Computed values

At the r²SCAN+rVV10 level, a vacuum-separated ZrO$_2$ (001) slab containing 8 cation layers and constructed from the monoclinic structure (space group P21/c) (equilibrium in-plane lattice, per-area values based on the as-cut area, adsorbate-free) (remark: not checked against measurements; the k-mesh can miss a band edge) shows an electron affinity from the bulk CBM, averaged over both surfaces of 3.67 eV.

At the one-shot HSE06 on r²SCAN+rVV10 orbitals and geometries level, a vacuum-separated Hf$_{0.5}$Zr$_{0.5}$O$_2$ (010) slab containing 6 cation layers and constructed from the monoclinic structure (space group P21/c) (alternate-plane Hf/Zr ordering, ε$_{biaxial}$ = -1.5%, bare surfaces) (remark: not checked against measurements; the k-mesh can miss a band edge) shows a bulk-based electron affinity of the surface with the higher vacuum level of 3.47 eV and a bulk-based EA of the surface with the lower E$_{vac}$ of 3.44 eV.

At the one-shot HSE06 on r²SCAN+rVV10 orbitals and geometries level, a free-standing (001) film of 6 cation layers cut from monoclinic (P21/c) HfO2 (at -3% biaxial strain, bare) (remark: not checked against measurements; the k-mesh can miss a band edge) shows an electron affinity from the bulk CBM, averaged over both surfaces of 2.94 eV.

According to one-shot HSE06 on r²SCAN+rVV10 orbitals and geometries, a free-standing slab model of the anatase (I41/amd) TiO$_2$ (101) surface containing 4 cation layers (2×1 slab model with a 39 Å² cross section, 2 HCl added to each of its two faces) (remark: not checked against measurements; sensitive to the arrangement of H; one-shot gaps come out too wide in this compound; the k-mesh can miss a band edge) has an electron affinity from the bulk CBM, averaged over both surfaces of 5.10 eV.